{"compound": "diamond (carbon)", "system": "substitutional antimony impurity (Sb_C), charge 0, spin 1/2, about C3v symmetry, nucleus: Sb with 7 C at 1.87 to 2.58 Å, part of the defect and with the most spin", "method": "HSE06", "remark": "the cell is far too small for this state; the isotropic part lacks core polarization", "¹²¹Sb Fermi contact hyperfine constant [MHz]": 74.3, "anisotropic HFCC A_dip(¹²¹Sb) (with A∥ = A_iso + 2A_dip) [MHz]": 55.9}
{"compound": "hexagonal La2O3", "space_group": "P-3m1", "system": "Sb on La's site, charge +1, spin 1/2, about C3v symmetry, nucleus: Sb with 4 O at 1.99 Å, part of the defect and with the most spin", "method": "HSE06", "remark": "this charge is never the stable one; the isotropic part lacks core polarization", "¹²¹Sb Fermi contact hyperfine constant [MHz]": 7821, "anisotropic HFCC A_dip(¹²¹Sb) (with A∥ = A_iso + 2A_dip) [MHz]": 198}
{"compound": "rutile tin dioxide", "system": "pair made of an antimony-for-tin substitution and a nitrogen-for-oxygen substitution (Sb_Sn–N_O), charge +1, spin 1/2, about Cs symmetry, nucleus: Sb with 5 O at 1.98 to 2.01 Å and 1 N at 2.07 Å, part of the defect, 2.07 Å from the atom with the most spin", "method": "HSE06", "remark": "the isotropic part lacks core polarization", "¹²¹Sb Fermi contact hyperfine constant [MHz]": -246, "anisotropic HFCC A_dip(¹²¹Sb) (with A∥ = A_iso + 2A_dip) [MHz]": -9.45}